DFT results

With HSE06+D3, we obtain for CO₂-III a density of 1.606 g/cm³, an average nearest-neighbor distance of 1.162 Å, a unit-cell parameter c of 6.560 Å and a d_avg (O site to first-shell neighbours) of 1.162 Å. Experiment gives CO2 (solid, Pa-3) a density of 1.565 g/cm³ (193 K).
With DFT-r2SCAN, we obtain for CaGaF5 (Immm) a density of 3.376 g/cm³, an average nearest-neighbor distance of 1.928 Å, a unit cell dimension a of 3.832 Å, a b-axis lattice constant of 6.486 Å, a unit-cell parameter c of 8.105 Å and a Ca-site bond length averaged over the 2 nearest neighbours of 2.198 Å.
Calculations on InAlZnO₄ (R3m, #160) with DFT-PBEsol yield a density of 5.725 g/cm³, an average nearest-neighbor distance of 1.948 Å, a unit cell dimension a of 3.259 Å, a unit-cell parameter c of 25.66 Å and an Al-site bond length averaged over the 5 nearest neighbours of 1.882 Å.
Calculations on Ir₂Cu₅ (R-3m, #166) with DFT-PBEsol yield a density of 13.38 g/cm³, an average nearest-neighbor distance of 2.542 Å, a unit cell dimension a of 2.636 Å, a unit-cell parameter c of 43.43 Å and an Ir-site bond length averaged over the 12 nearest neighbours of 2.648 Å.